First-principles data

We ran DD-RSH-CAM on Fe on Hf's site in HfZrO4 (P-1) (an ordered alloy) (remark: this charge state isn't settled) and found that its dNN(Fe–O) at q = +4 is 1.89 Å, its off-centre displacement of the Fe atom at charge +4 is 0.44 Å, its dNN(Fe–O) at q = +3 is 1.88 Å, its off-centre displacement of the Fe atom at charge +3 is 0.45 Å, its dNN(Fe–O) at q = +2 is 1.92 Å and its off-centre displacement of the Fe atom at charge +2 is 0.41 Å.
When Fe at the Ti position in ordered PbZr0.5Ti0.5O3 (#160) is calculated with DFT-r2SCAN, the dNN(Fe–O) at q = +1 is 1.81 Å, the off-centre displacement of the Fe atom at charge +1 is 0.08 Å, the dNN(Fe–O) at q = -1 is 1.94 Å, the off-centre displacement of the Fe atom at charge -1 is 0.03 Å, the dNN(Fe–O) at q = -2 is 2.03 Å and the off-centre displacement of the Fe atom at charge -2 is 0.04 Å.